crystal, symmetry, case, functional, remark, mean outward shift of the defect site's first shell of neighbours [Å], largest shift of a host atom [Å]
ceria (ceric oxide), #225, "neutral vacant O site, 48-atom cell", DFT (PBEsol), -, 0.164, 0.185
Tl2SeCl2Br4, #87, "neutral vacant Se site, 36-atom cell", DFT (PBEsol), doubtful: the cell's symmetry or starting geometry may have kept it from a lower structure, 0.082, 0.953
Nb8RhCo2Sb4, I-42m, "neutral Sb vacancy, 30-atom cell", DFT (r2SCAN), -, -0.319, 2.634
URuB4, Cmmm, "neutral U vacancy, 24-atom cell", DFT (PBEsol), -, -0.018, 0.116
MgY3Co8, #160, "neutral vacant Y site (next to 12 Co, 3 Mg and 1 Y), 36-atom cell", DFT (PBEsol), -, -0.084, 0.554
Ga3Al3PAs5, Pm, "neutral Ga vacancy (next to 3 As and 1 P), 24-atom cell", DFT (r2SCAN), -, -0.023, 0.111
rubidium tellurate, #139, "neutral vacant O site (next to 1 Te), 35-atom cell", DFT (r2SCAN), -, 0.036, 0.090
SnGeSeTe, #6, "neutral Sn antisite on the Te site, 32-atom cell", DFT (PBEsol), -, -0.062, 0.076
Ta3W, #123, "neutral vacant Ta site (next to 4 Ta and 4 W), 32-atom cell", DFT (r2SCAN), -, -0.128, 0.202
Ba2HfSe4, #11, "neutral vacant Hf site, 28-atom cell", DFT (r2SCAN), -, -0.447, 1.515
Mg4RhNi, #123, "neutral vacant Rh site, 24-atom cell", DFT (r2SCAN), -, -0.006, 0.043
Ir2PtCuAl8, #89, "neutral vacant Ir site (next to 8 Al and 2 Pt), 24-atom cell", DFT (r2SCAN), -, -0.057, 0.132
HfPtPd2Te8, #156, "neutral vacant Te site (site 7 of 8), 36-atom cell", DFT (r2SCAN), -, 0.078, 0.120
SnSTe, #5, "neutral vacant S site (site 2 of 2), 24-atom cell", DFT (r2SCAN), -, 0.113, 1.264
Mg2FeCo3, #166, "neutral Co antisite on the Fe site, 24-atom cell", DFT (r2SCAN), -, 0.000, 0.012
TiIrCuAl, #216, "neutral vacant Cu site, 32-atom cell", DFT (r2SCAN), -, -0.067, 0.115
La2Ni3P4, #115, "neutral vacant P site (3-fold site), 36-atom cell", DFT (r2SCAN), -, 0.229, 0.353
NbRu3Ni2Al4, #38, "neutral vacant Nb site, 40-atom cell", DFT (r2SCAN), -, -0.016, 0.075
HfWRuC, #187, "neutral vacant Ru site (next to 6 Hf and 6 Ru), 32-atom cell", DFT (r2SCAN), -, -0.013, 0.090
Y2SiSe, P4/mmm, "neutral Y vacancy (next to 2 Se and 4 Si), 32-atom cell", DFT (r2SCAN), -, -0.018, 0.035
Hf5ZrN5, C2/m, "neutral N vacancy (site 1 of 3), 33-atom cell", DFT (r2SCAN), -, 0.029, 0.053
Y2I3, #12, "neutral vacant I site (site 3 of 3), 30-atom cell", r²SCAN+D3(BJ), -, -0.023, 0.100
Mg2Zn3S4Se, #8, "neutral vacant S site (site 3 of 4), 30-atom cell", hybrid DFT (HSE06), -, -0.206, 0.579
Mg4Pt2PdAu, R-3m, "neutral Mg vacancy (14-fold site), 32-atom cell", DFT (r2SCAN), -, -0.035, 0.197
Hf5MoN6, #187, "neutral vacant Hf site (site 3 of 3), 48-atom cell", DFT (r2SCAN), -, 0.088, 0.121
MgSc2InN, #123, "neutral vacant In site, 30-atom cell", DFT (r2SCAN), -, 0.043, 0.057
SrLaIn, #194, "neutral La antisite on the In site, 36-atom cell", DFT (r2SCAN), -, 0.021, 0.235
LiNbFeSn, #216, "neutral Sn antisite on the Fe site, 32-atom cell", DFT (r2SCAN), doubtful, 0.150, 0.157
Mg2Pb2SnS5, R3m, "neutral Pb vacancy (site 1 of 2), 30-atom cell", hybrid DFT (HSE06), -, 0.166, 0.685
Y2HfZrN4, #10, "neutral Zr antisite on the Hf site, 32-atom cell", DFT (r2SCAN), -, 0.033, 0.034
K4OBr2, #139, "neutral vacant O site, 35-atom cell", DFT (r2SCAN), -, 0.193, 0.373
SrMg8Ir4, #139, "neutral vacant Ir site, 52-atom cell", DFT (r2SCAN), doubtful: the cell's symmetry or starting geometry may have kept it from a lower structure, 0.045, 0.117